Calculated properties

[r2SCAN+D3(BJ)] Ti2ZnGe3 (Amm2), (110) surface, 7.7 Å film: electronic DOS in a window of about ±0.2 eV centered on the Fermi energy = 0.487 states/eV per atom